DFT results

Task: estimate the r²SCAN+U, under hydrostatic pressure result for LuCu7O12 (Im-3).
Answer: bulk modulus from hydrostatic compression 209 GPa

Q: What does r²SCAN, under hydrostatic pressure give for beryllium aluminum oxide (BeAl2O4) (Pnma, No. 62)?
A: The bulk modulus from hydrostatic compression is 237 GPa.